compound  symmetry  system  method  remark  E_a of the net-transport (non-tracer) diffusivity of Sc at 300 °C [eV]  log10 of the mass-transport (non-tracer) diffusion coefficient of Sc in cm²/s at 100 °C  log10 of the mass-transport (non-tracer) diffusion coefficient of Sc in cm²/s at 300 °C  log10 of the mass-transport (non-tracer) diffusion coefficient of Sc in cm²/s at 400 °C  diffusion prefactor D_0 for net transport of scandium, not tracer [cm²/s]  activation volume describing the pressure dependence of the net-transport, non-tracer diffusivity of Sc [atomic volumes]
ScAl  Pm-3m  stoichiometric composition  r2SCAN + transition-state theory with r2SCAN vibrations  this method missed its lab check on diffusion in compounds; a lower path may exist  2.30  -32.1  -21.2  -18.2  0.1  1.08